DFT results

bare Cu(111), reaction Hf(NMe2)4 → Hf(NMe2)3* + NMe2* (Hf(NMe2)4 = tetrakis(dimethylamido)hafnium) at a full inhibitor layer of 3-hexyne (bound by hexyne → C6H9* + ½ H2; 2.7 per nm²), 1.48 nm² cell, gas at 10 Pa by transition-state theory on rev-vdW-DF2//r2SCAN+rVV10 (remark: not checked against measurements; an unconfirmed saddle; the product can fall back, so it assumes a further step that takes 1 s; with estimated vibrations) -> log10 of the site-normalized net reaction rate in s⁻¹ at 150 °C, with competing channels neglected -35.1, log10 of the site-normalized net reaction rate in s⁻¹ at 250 °C, with competing channels neglected -32.0, log10 of the site-normalized net reaction rate in s⁻¹ at 350 °C, with competing channels neglected -29.8
SiH3N(CH3)2 adsorbed on Mo(111) by RPBE//rev-vdW-DF2 (remark: the same calculation in rev-vdW-DF2 missed its lab check; some starts fell apart, so it may be short-lived) -> adsorbate binding energy (negative = attractive) -1.17 eV, formation energy ΔEf with respect to gaseous CH4, NH3, SiH4 and H2 0.96 eV